Formula; System; Method; Remark; log10(rate on oxidised Cu / rate on SiO2) at 150 °C
(100) face of Cu2O with 5.6 bridging OH groups per square nanometer, as a model of natively oxidized copper, against amorphous SiO2 with 4.1 OH groups per square nanometer; "initial uptake of tricarbonyl(trimethylenemethane)ruthenium after the inhibitor acetylacetone (enol) (100 Pa; a full layer wherever it stays), precursor pressure of 10 Pa"; transition-state theory on rev-vdW-DF2//r²SCAN+rVV10 (no better than guessing on published processes); "this method missed its lab check on sticking probabilities; first steps on ideal surfaces, not a film's selectivity; one patch of a glass that a learned potential made; the reference surface relaxed to a lower form; the slab has a lower form; this approach missed its lab check on selectivity; uptake on oxidised Cu is rough"; -19.0